[SCAN+rVV10] MgCu2PbSe4 (space group I-4) (remark: doubtful: it includes the strain energy of another functional's geometry): ΔHf = -0.49 eV atom⁻¹
[PBEsol] Au4S3 (space group I41/amd): ΔHf = 0.04 eV atom⁻¹
[r²SCAN] Ta2W3Ga (space group Cmmm): ΔHf = 0.04 eV atom⁻¹
[r²SCAN] RhCo3Ni2Ga6 (space group I4/mmm) (remark: doubtful): ΔHf = -0.33 eV atom⁻¹
[PET-OMAD-S (machine-learned potential)] YPd2In3 (space group P6/mmm): ΔHf = -0.56 eV atom⁻¹
[BEEF-vdW] Y5Si2O12 (space group C2/m): ΔHf = -3.27 eV atom⁻¹
[SevenNet-l3i5 (machine-learned potential)] Dy2CuGa (space group P4/mmm) (remark: not the ground state): ΔHf = -0.42 eV atom⁻¹
[HSE06] W5Rh (space group P4/mmm) (remark: doubtful: it includes the strain energy of another functional's geometry): ΔHf = 0.17 eV atom⁻¹
[PET-OMat-S (machine-learned potential)] Zr6CuZn (space group Pm-3): ΔHf = -0.06 eV atom⁻¹
[vdW-DF-cx] YZrSbO6 (space group P-31m) (remark: doubtful: it includes the strain energy of another functional's geometry): ΔHf = -2.75 eV atom⁻¹
[PBEsol] MgZn3W4S16 (space group C2): ΔHf = -0.46 eV atom⁻¹
[r²SCAN] MgTaCo2 (space group Fm-3m): ΔHf = -0.10 eV atom⁻¹
[PBEsol] Sn6GeSi5 (space group P3m1): ΔHf = 0.14 eV atom⁻¹
[r²SCAN] Sn3SbO4F3 (space group R3): ΔHf = -1.79 eV atom⁻¹
[PBEsol] BaCuCrF6 (space group C2): ΔHf = -2.62 eV atom⁻¹
[r²SCAN] PbHg2SeTe2 (space group Cm): ΔHf = -0.22 eV atom⁻¹